DFT results

Within r2SCAN, the F_O defect in amorphous InGaZnO₄ (charge -1, as a fluoride ion, with two electrons trapped near it, with F bonded to Ga at 1.96 Å, Ga at 2.05 Å) (remark: a learned potential made the glass; the ion has left its site, so it's more like an interstitial near a neutral vacancy) is found to have an ω_max of the defect (harmonic, host fixed) of 394 cm-1 and a QTAIM charge of that F atom of -0.80 e.
An Al atom (bonded to 4 O of the surface) of the adsorbed product of the step O-H* + (O)2AlCl* → (O)3Al* + HCl (earlier: AlCl3 monomer binds at O-H and loses Cl as HCl, then the grafted group loses Cl as HCl to another O-H) on SiO₂ (amorphous, 4.1 surface OH per nm²) (adsorbed at an areal density of 0.69/nm²) was studied in PBEsol ΔSCF on r²SCAN+rVV10 geometries (remark: not checked against measurements; one small patch, and a learned potential made the glass; the surface is metastable, as it has a lower form; the product may have lower forms), where its XPS chemical shift of Al 2p3/2 vs. Al bonded to 3 Cl in AlCl₃(g) equals -1.46 eV.
the Σ73 (981)[-111] symmetric tilt grain boundary in fcc Cu was studied in r2SCAN (remark: this method missed its lab check; may include another fault beside the boundary; a lower structure may exist; may depend on the cell's size), where its grain boundary energy equals 0.607 J/m^2 and its excess volume divided by interface area, δV equals 0.16 angstrom.
Within HSE06 ΔSCF on r²SCAN+rVV10 geometries, an S atom (bonded to H and C, and to Hf of the surface; donating an H bond to O) of intact adsorbed EtSH on bare monoclinic HfO2(-111) (coverage 0.76 per nm²) (remark: not checked against measurements; at best metastable, as a reacted form is lower) is found to have a S 2p3/2 XPS chemical shift with respect to gaseous ethanethiol (S bonded to H and C) of -0.74 eV.
Within r2SCAN, the Mo atom at the [1-100]-axis symmetric tilt grain boundary on the (11-21) plane of hcp Ru (one segregated atom for every 0.84 nm² of boundary) (remark: not checked against measurements; the host has moments that may be an artifact) is found to have a ΔE_seg,FS from substitutional bulk Ru, minimum-energy site on either fracture surface, negative if bound of -0.29 eV.
The etch step (*Si)2SiF2 + HF(g) → (*Si)SiF3 + *SiH (HF breaking the Si-Si back bond; once the site has reacted with 1 HF) on Si(111), with one H on each top Si atom (1.15 nm² cell) was studied in transition-state theory on ωB97M-V//r²SCAN+rVV10 with a CCSD(T) cluster correction (remark: r2SCAN+rVV10 missed its lab check on barriers), where its log10 of the reaction rate per free site (s⁻¹) from the gas at 1 Torr and 25 °C equals -19.6, its log10 of the reaction rate per free site (s⁻¹) from the gas at 1 Torr and 250 °C equals -10.1, its log10 of the reaction rate per free site (s⁻¹) from the gas at 1 Torr and 600 °C equals -5.0, its log10(k/s⁻¹) from the adsorbed state at 25 °C equals -13.8 and its log10(k/s⁻¹) from the adsorbed state at 250 °C equals -3.0.
Within transition-state theory on HSE06-D3(BJ)//r²SCAN+rVV10, the reaction [C11H19O2]* + HfCp(NMe2)3 → NMe2* + [C11H19O2]Hf(C5H5)(NMe2)2 (HfCp(NMe2)3 = (cyclopentadienyl)tris(dimethylamido)hafnium) at a full inhibitor layer of 2,2,6,6-tetramethyl-3,5-heptanedione (enol) (bound by Hthd + NH2* → C11H19O2* + NH3; 1.7 per nm²) on amorphous Si₃N₄ with 4.3 NH₂ and 4.3 NH per 100 Å² of surface (at a gas pressure of 10 Pa, in a 1.16 nm² simulation cell) (remark: not checked against measurements; from a constrained structure, not a true saddle; its edge-sharing tetrahedra may be unusually reactive; one patch of a glass that a learned potential made; the slab has a lower form; with estimated vibrations) is found to have a log10(k/s⁻¹) from the adsorbed state at 250 °C of -64.5.